compound, system, functional, remark, "infrared intensity (per cell, field normal to the surface) [km/mol]"
α-cristobalite SiO2(101) surface with 4.9 single silanol groups per nm², "band of the antisymmetric C-H stretch of CH3 bonded to N (the lower in wavenumber of 2 such; 5 modes per cell) at the reacting site after the step Hf-O-H* + Zr(NMe2)4 → Hf-O-Zr(NMe2)3* + HNMe2 (earlier: HfCl4 binds at O-H and loses Cl as HCl, then H2O replaces the grafted group's Cl with OH, releasing HCl (three times)), 1.6 nm² cell", r2SCAN+rVV10, not checked against measurements; the product may have lower forms, 63